| compound | symmetry | system | method | result |
|---|---|---|---|---|
| MoB2O6 | C2 | gap: HSE06, wavelength: 589, thickness: 500 | r2SCAN with independent particles and HSE06's gap, at 589 nm | refractive index at 589 nm, if that lies below the direct gap 1.71; birefringence at 589 nm, if that lies below the direct gap 0.042 |
| HoRuGe | #62 | - | r2SCAN | density 10.23 g/cm³; energy above competing phases 48 meV/atom; states at Fermi level 0.75 per eV per atom |
| Na₂MgSiS₄ | #7 | - | r2SCAN+rVV10 | shear modulus 16 GPa; Young's modulus 40 GPa |
| CoRuSi₂ | #123 | - | r2SCAN | volume 11.5 Å³ per atom |
| Ag₂Te₅ | #166 | - | vdW-DF-cx | net moment 0.00 μB per atom |
| ordered Sn₀.₁₂₅Ge₀.₈₇₅Te | #160 | - | r2SCAN+rVV10 | energy of formation -0.07 eV per atom |
| MgNiSi | #62 | - | r2SCAN | shear modulus 61 GPa; Young's modulus 156 GPa |
| ZnGaAlGeN₄(010) | #7 | - | r2SCAN | surface energy 1.79 J/m² |
| aluminum arsenate | #82 | - | HSE06 | theoretical band gap 6.61 eV |
| Hg4Sb2ONF12 | F-43m | - | r2SCAN+rVV10 | shear modulus 25 GPa; Young's modulus 67 GPa |
| MgBe₃Te₄ | #121 | - | r2SCAN | shear modulus 30 GPa; Young's modulus 75 GPa |
| inverse perovskite Sc₃AlN | - | - | r2SCAN | density 3.42 g/cm³; energy above competing phases -81 meV/atom; cohesive energy 5.29 eV/atom; states at Fermi level 0.48 per eV per atom |